First-principles data

At the HSE06 level, the (110) surface plane of Mg₅Rh₄Pt in P4/mmm (film thickness 4.4 Å) shows a D(E) averaged from about 0.2 eV below to about 0.2 eV above EF of 0.602 states/eV per atom.

According to PBEsol+DMFT, a neutral Cu-on-Co antisite in CuCo2Te4 in I41/amd (28-atom cell) has a largest persistent d-electron local moment in the paramagnet of 0.112 μ_B and an instantaneous d-shell moment (maximum over sites) of 1.324 μ_B.

According to HSE06, substitutional As on the S site (site 2 of 3) in a sheet of ordered SnS₁.₂Se₀.₈ (sublattice concentration 1/12) (remark: doubtful) has a total spin moment ms of the cell of 0.000 μ_B and a maximum site-projected spin moment of 0.000 μ_B.

At the PBEsol level, Hf₂TiSi₂ in P4/mbm shows a D(E) averaged from about 0.2 eV below to about 0.2 eV above EF of 0.867 states/eV per atom, a Hill-averaged shear modulus GH of 105.6 GPa, a VRH-averaged elastic modulus E of 257.7 GPa, an elastic constant C11 of 294.8 GPa, an elastic constant C12 of 74.19 GPa and an elastic constant C13 of 106.0 GPa.

At the HISS level, SrS₃ in Aea2 shows a calculated energy gap of 2.63 eV.

According to HSE06, Y₂GaSnGe in Cm has a D(E) averaged from about 0.4 eV below to about 0.4 eV above EF of 0.404 states/eV per atom and a mixing enthalpy with respect to Immm Y₂GaGe₂ and Immm Y₂GaSn₂ of 20.91 meV per atom.

According to PET-OMat-S (machine-learned potential), NbCoNiAl in F4̄3m has a speed of sound (longitudinal, polycrystalline) of 5.601 km s⁻¹, a transverse sound velocity vt of the polycrystalline aggregate of 2.110 km s⁻¹ and an elastic Debye temperature θD of 300.6 K.

According to SCAN+rVV10, substitutional Sn on the Cu site in Au₂CuAlTe₄ in I4̄2m (sublattice concentration 1/4) (remark: doubtful: it includes the strain energy of another functional's geometry) has a substitution energy of 0.27 eV.

At the HSE06 level, MgGaAlSe₂Te₂ in P1 shows a formation energy from the elements of -0.84 eV atom⁻¹.

At the HSE06 level, a (101) surface slab of VPd₃Cu₂ (t_film ≈ 13 Å, surface ∥ parent {301}_tet, Ag replacing the outermost Cu) shows a WF of 4.28 eV.

At the PBEsol level, a (111) surface slab of ordered Mg₂Si₀.₂₅Sn₀.₇₅ (~12 Å thick, outermost Mg replaced by Zn) shows a WF of 4.56 eV.

At the optB86b-vdW level, the (100) surface of Pd5Se in C2/m (15.4 Å film) shows a WF of 5.24 eV.

At the r2SCAN+SOC level, neutral antisite Ga on the Na sublattice in NaIn₂GaF₆ in Fm3̄m (pure-element reservoirs, 40-atom supercell) shows a defect formation enthalpy ΔHf of 3.81 eV.

According to HSE06, a neutral vacant Ca site in Ca₂BiTaO₆ in R3̄ (pure-element reservoirs, 30-atom supercell) has a defect formation enthalpy ΔHf of 7.11 eV.

At the r2SCAN level, a two-dimensional (2D) nanosheet of YInI₆ shows a conduction band minimum below the vacuum level of 4.62 eV.

At the MVS level, ScMoB₂ in Amm2 shows a D(E) averaged from about 0.2 eV below to about 0.2 eV above EF of 0.339 states/eV per atom and an average vF of 4.801 10⁵ m/s.